First-principles data

Ta2Co2Ag in P4/mbm by PET-OMat-S (machine-learned potential) → bulk modulus 187 GPa
NiPd$_3$ in Cmmm by DFT-PBEsol → bulk modulus 205 GPa
Pd$_3$Si in Pm-3m by rev-vdW-DF2 → bulk modulus 190 GPa
cotunnite-type cadmium(II) fluoride by DFT (r2SCAN) → bulk modulus 100 GPa [measured: CdF2 (Fm-3m): bulk modulus = 105.4 GPa (adiabatic)]